DFT results

As measured, BiPO4 (monoclinic, P21/c) has a formation enthalpy of -2.026 eV/atom.
Q: What does r2SCAN give for trigonal BiPO4?
A: The formation energy from the elements is -2.08 eV atom⁻¹.

Task: estimate the r2SCAN result for defect chalcopyrite HgAl2S4.
Answer: formation energy from the elements -0.99 eV atom⁻¹

Q: What does r2SCAN give for bismuth aluminum oxide (Bi3Al5O12) (Ia-3d, cubic)?
A: The formation energy from the elements is -2.52 eV atom⁻¹.

Q: What does r2SCAN give for BaSrZnWO6 (F-43m, cubic)?
A: The formation energy from the elements is -2.69 eV atom⁻¹.

Q: What does r2SCAN give for lutetium copper oxide (LuCuO2) (P6_3/mmc, hexagonal)?
A: The formation energy from the elements is -2.58 eV atom⁻¹.

Task: estimate the r2SCAN result for AgAsSe (P2_1, monoclinic).
Answer: formation energy from the elements -0.04 eV atom⁻¹

Task: estimate the r2SCAN+rVV10 result for C5H8O5 (C2, monoclinic).
Answer: formation energy from the elements -0.66 eV atom⁻¹

Task: estimate the r2SCAN result for Hf3Rh2In3 (P-62m).
Answer: formation energy from the elements -0.64 eV atom⁻¹